F-bearing amorphous Al2O3, rearranged, one impact of a neutral 50 eV Ar atom, 0° incidence (along the normal), aimed 0.1 Å from the top Al atom, passing an F 1.3 Å above the top at 0.84 Å and an Al at the top at 0.10 Å, slab temperature 0 K, depths from the uppermost host atom, positive into the slab
functional: r²SCAN molecular dynamics
remark: one trajectory, not a mean; a learned potential made the glass
potential energy gained by the system at time 511.5 fs: 9.79 eV

bare (110) face of Cu, recoil ejection of Cu from the surface, Cu recoil of 10.89 eV, one trajectory, polar 50° from the outward normal, azimuth random among open directions, the Cu being the highest atom with 7 bonds to surface Cu atoms, 0.72 nm² cell, 0 K
functional: r²SCAN molecular dynamics
remark: may be off, as the trajectory didn't conserve energy well
potential energy gained by the system at time 13.96 fs: 0.60 eV
potential energy gained by the system at time 28.53 fs: 1.01 eV
potential energy gained by the system at time 43.4 fs: 1.50 eV
potential energy gained by the system at time 60.38 fs: 2.01 eV
potential energy gained by the system at time 79.55 fs: 2.53 eV
potential energy gained by the system at time 103.18 fs: 3.34 eV

α-quartz SiO2(0001) with 9.7 geminal silanol groups/nm², dosed with 5.6 HCl/nm², one impact of a neutral 25 eV Ar atom, incident along the surface normal, aim point 0.1 Å from the topmost Si, trajectory 1.22 Å from Cl (0.6 Å above the top) and 0.10 Å from Si (1.1 Å below the top), T = 0 K, depth measured down from the topmost host atom (negative above)
functional: r²SCAN molecular dynamics
remark: the total energy wasn't well conserved; one trajectory, not a mean
potential energy gained by the system at time 1.2 fs: -0.01 eV
potential energy gained by the system at time 7.1 fs: 0.08 eV
potential energy gained by the system at time 13 fs: 0.90 eV
potential energy gained by the system at time 19 fs: 4.42 eV
potential energy gained by the system at time 24.1 fs: 7.60 eV
potential energy gained by the system at time 26.9 fs: 7.15 eV

bare Si(100), with buckled dimers (p(2×2)), one impact of a neutral 25 eV F atom, incident along the normal, on a line that passes 1.79 Å from Si at the top and 0.84 Å from Si 1.4 Å below the top, slab at 0 K, depths below the host's highest atom, negative above it
functional: r²SCAN molecular dynamics
remark: one trajectory, not a mean
potential energy gained by the system at time 0.6 fs: -0.99 eV
potential energy gained by the system at time 4.4 fs: -1.55 eV
potential energy gained by the system at time 8.2 fs: -2.49 eV
potential energy gained by the system at time 12 fs: -3.28 eV
potential energy gained by the system at time 15.7 fs: -2.62 eV
potential energy gained by the system at time 19.5 fs: 0.49 eV

p(2×2) buckled-dimer model of the bare Si0.5Ge0.5(100) surface, one impact of a neutral 5 eV H atom, target at 0 K, bombarded at normal incidence, line of incidence 0.80 Å from Ge in the surface plane and 1.81 Å from Ge 1.5 Å beneath it, depth zero at the highest host atom, negative on the vacuum side
functional: r²SCAN molecular dynamics
remark: one trajectory, not a mean
potential energy gained by the system at time 0.3 fs: -0.09 eV
potential energy gained by the system at time 2.3 fs: -0.29 eV
potential energy gained by the system at time 4.2 fs: -1.26 eV
potential energy gained by the system at time 6 fs: -1.82 eV
potential energy gained by the system at time 7.7 fs: 2.45 eV
potential energy gained by the system at time 8.4 fs: 0.87 eV

clean MgO(100) after replacing O with 2 F at 0.7 nm⁻², recoil ejection of MgF2 from the surface, outward-normal kick to the whole MgF2 group incl. shared ligands, 4 Mg-O and 5 F-Mg bonds to the surface, Mg 1.41 Å below the highest atom, 1.41 nm² cell, 0 K, one trajectory, 11.7 eV recoil
functional: r²SCAN molecular dynamics
potential energy gained by the system at time 110.67 fs: 9.05 eV

reconstructed clean m-HfO2(001) surface, subsequently with O exchanged for 2 F (11.4 per nm²), recoil ejection of HfF4 from the surface, 19.1 eV outward normal kick, whole HfF4 moiety with shared ligands, anchored by 2 Hf-O, 1 Hf-F and 4 F-Hf bonds, Hf 1.22 Å below the highest atom, 1.06 nm² cell, 0 K, 1 trajectory
functional: r²SCAN molecular dynamics
remark: may be off, as the trajectory didn't conserve energy well
potential energy gained by the system at time 14.78 fs: 2.41 eV
potential energy gained by the system at time 29.65 fs: 4.48 eV
potential energy gained by the system at time 47.9 fs: 6.32 eV
potential energy gained by the system at time 64.85 fs: 8.11 eV
potential energy gained by the system at time 85.54 fs: 9.28 eV
potential energy gained by the system at time 108.88 fs: 9.94 eV

WSe2 in the monolayer limit, one impact of a neutral 25 eV Ar atom, at normal incidence, aiming point 0.1 Å from the highest-lying W atom, impact line 1.84 Å from a top Se and 1.87 Å from another top Se, slab temperature 0 K, depths taken below the host's highest atom, negative above it
functional: r²SCAN molecular dynamics
remark: one trajectory, not a mean
potential energy gained by the system at time 45.4 fs: 16.24 eV
potential energy gained by the system at time 63.8 fs: 12.68 eV
potential energy gained by the system at time 77 fs: 13.52 eV
potential energy gained by the system at time 89.3 fs: 13.82 eV
potential energy gained by the system at time 101.4 fs: 13.75 eV
potential energy gained by the system at time 113.5 fs: 13.63 eV

initially bare amorphous InGaZnO4, then modified (added HF: 7.7 per nm²), recoil ejection of InF from the surface, kick along the outward normal to the group InF as a whole, which has 3 In-O and 2 In-F bonds to the surface and whose In lies 1.80 Å below the highest atom, 1.16 nm² cell at 0 K, one trajectory after a recoil of 8.361 eV
functional: r²SCAN molecular dynamics
remark: may be off, as the trajectory didn't conserve energy well; a learned potential made the glass
potential energy gained by the system at time 238.3 fs: 6.45 eV
potential energy gained by the system at time 301.3 fs: 6.68 eV
potential energy gained by the system at time 395.8 fs: 6.42 eV

initially adsorbate-free W(110) slab with O added at an areal density of 3.5 nm⁻², recoil ejection of WO from the surface, WO with its shared ligands kicked outward normal to the surface, its W bonded to 10 surface W atoms and its O atoms making 2 bonds to surface W, W 1.15 Å under the uppermost atom, 0.85 nm², 0 K, one run at 11.77 eV recoil
functional: r²SCAN molecular dynamics
potential energy gained by the system at time 16.03 fs: 1.47 eV
potential energy gained by the system at time 33.18 fs: 3.33 eV
potential energy gained by the system at time 54.18 fs: 4.99 eV
potential energy gained by the system at time 78.18 fs: 7.07 eV
potential energy gained by the system at time 105.16 fs: 8.20 eV
potential energy gained by the system at time 141.16 fs: 9.74 eV

initially adsorbate-free Al(111) slab with F added at an areal density of 10.9 nm⁻², recoil ejection of AlF from the surface, AlF with its shared ligands kicked outward normal to the surface, its Al bonded to 6 surface Al atoms and its F atoms making 1 bonds to surface Al, Al 4.28 Å under the uppermost atom, 0.83 nm², 0 K, one run at 4.375 eV recoil
functional: r²SCAN molecular dynamics
potential energy gained by the system at time 220.71 fs: 3.25 eV
potential energy gained by the system at time 282.82 fs: 3.46 eV
potential energy gained by the system at time 351.47 fs: 3.25 eV
potential energy gained by the system at time 429.93 fs: 3.34 eV

β-Si3N4(0001), bare and reconstructed, recoil ejection of Si from the surface, one trajectory with 17.81 eV imparted along the outward normal to Si lying 0.66 Å below the uppermost atom and held to the surface by 3 Si-N bonds, 1.50 nm² surface cell at 0 K
functional: r²SCAN molecular dynamics
potential energy gained by the system at time 4.96 fs: 1.85 eV
potential energy gained by the system at time 10.27 fs: 3.32 eV
potential energy gained by the system at time 14.92 fs: 4.74 eV
potential energy gained by the system at time 20.92 fs: 6.73 eV
potential energy gained by the system at time 27.77 fs: 9.02 eV
potential energy gained by the system at time 34.46 fs: 10.54 eV

pristine (100) facet of TiN, one impact of a neutral 25 eV Xe atom, along the surface normal, projectile path 1.08 Å from N at the top and 1.12 Å from Ti 0.2 Å down from the top, 0 K slab, depths from the highest atom of the host, negative above it
functional: r²SCAN molecular dynamics
remark: one trajectory, not a mean
potential energy gained by the system at time 60.6 fs: 12.35 eV
potential energy gained by the system at time 102.7 fs: 19.36 eV
potential energy gained by the system at time 175.7 fs: 11.92 eV
potential energy gained by the system at time 198.1 fs: 8.27 eV
potential energy gained by the system at time 216.1 fs: 5.81 eV
potential energy gained by the system at time 250.6 fs: 6.25 eV

O/Ge(100) at a coverage of 18.8 nm⁻² (substrate initially bare with p(2×2) buckled dimers), recoil ejection of GeO from the surface, outward normal recoil on the GeO moiety as a whole, bridging ligands shared with neighbours included, surface coordination 3 Ge-O/1 O-Ge, Ge 1.11 Å down from the highest atom, 1.28 nm² surface cell, 0 K, 18.21 eV, one trajectory
functional: r²SCAN molecular dynamics
potential energy gained by the system at time 8.5 fs: 1.84 eV
potential energy gained by the system at time 17.42 fs: 4.44 eV
potential energy gained by the system at time 27.17 fs: 6.76 eV
potential energy gained by the system at time 38.78 fs: 9.17 eV
potential energy gained by the system at time 52.98 fs: 10.76 eV
potential energy gained by the system at time 73.33 fs: 11.79 eV

amorphous Si2N2O terminated by 1.7 NH2, 3.4 OH and 3.4 NH per nm², recoil ejection of O from the surface, one trajectory with 17.06 eV imparted along the outward normal to O lying 2.79 Å below the uppermost atom and held to the surface by 2 O-Si bonds, 1.18 nm² surface cell at 0 K
functional: r²SCAN molecular dynamics
remark: a learned potential made the glass
potential energy gained by the system at time 43.6 fs: 11.60 eV
potential energy gained by the system at time 52.6 fs: 11.79 eV

bare (110) face of Mo, one impact of a neutral 50 eV Ar atom, impact at 55° to the surface normal on a slab at 0 K, incoming line at perpendicular distances of 1.26 and 1.00 Å from two uppermost Mo atoms, depth positive below the highest host atom and negative above
functional: r²SCAN molecular dynamics
remark: one trajectory, not a mean
potential energy gained by the system at time 26 fs: 2.17 eV
potential energy gained by the system at time 30.4 fs: 6.84 eV
potential energy gained by the system at time 40.1 fs: 9.00 eV
potential energy gained by the system at time 45.5 fs: 18.90 eV
potential energy gained by the system at time 51.7 fs: 6.34 eV
potential energy gained by the system at time 68.1 fs: 10.30 eV

bare HfN(100), recoil ejection of Hf from the surface, kick along the outward normal to the Hf atom, which has 5 Hf-N bonds to the surface and lies 0.14 Å below the highest atom, 0.82 nm² cell at 0 K, one trajectory after a recoil of 10.5 eV
functional: r²SCAN molecular dynamics
potential energy gained by the system at time 16.08 fs: 0.79 eV
potential energy gained by the system at time 32.89 fs: 2.34 eV
potential energy gained by the system at time 49.74 fs: 4.44 eV
potential energy gained by the system at time 72.19 fs: 6.12 eV
potential energy gained by the system at time 103.07 fs: 7.11 eV
potential energy gained by the system at time 136.75 fs: 8.12 eV

freestanding 1L h-BN, recoil ejection of N from the surface, T = 0 K, cell area A = 4.06 nm², E_recoil = 20.66 eV, outward and ⊥ surface, outermost N bound to 3 substrate B atoms, single trajectory
functional: r²SCAN molecular dynamics
potential energy gained by the system at time 3.23 fs: 1.37 eV
potential energy gained by the system at time 6.7 fs: 5.18 eV
potential energy gained by the system at time 10.05 fs: 8.46 eV
potential energy gained by the system at time 15.08 fs: 11.55 eV
potential energy gained by the system at time 21.88 fs: 15.03 eV
potential energy gained by the system at time 29.51 fs: 16.63 eV

bare θ-TaN(0001), ending in Ta, recoil ejection of N from the surface, kick along the outward normal to the N atom, which has 6 N-Ta bonds to the surface and lies 1.47 Å below the highest atom, 0.89 nm² cell at 0 K, one trajectory after a recoil of 11.13 eV
functional: r²SCAN molecular dynamics
potential energy gained by the system at time 38.28 fs: 6.71 eV
potential energy gained by the system at time 45.78 fs: 8.28 eV
potential energy gained by the system at time 57.66 fs: 9.31 eV
potential energy gained by the system at time 72.64 fs: 9.94 eV
potential energy gained by the system at time 86.63 fs: 10.17 eV

AlN(0001), with NH2 on three in four of the top Al atoms and NH3 on the rest, then modified (NH2 replaced by F: 1.0 per nm²), recoil ejection of AlF from the surface, T = 0 K, supercell area 1.00 nm², one trajectory following a 15.69 eV outward normal recoil of the whole AlF species, with its Al atom 2.52 Å deeper than the topmost atom and 3 Al–N bonds to the surface
functional: r²SCAN molecular dynamics
remark: may be off, as the trajectory didn't conserve energy well
potential energy gained by the system at time 90.61 fs: 13.06 eV
potential energy gained by the system at time 175.72 fs: 10.80 eV
potential energy gained by the system at time 211.72 fs: 11.81 eV
potential energy gained by the system at time 236.56 fs: 10.46 eV
potential energy gained by the system at time 265.68 fs: 11.71 eV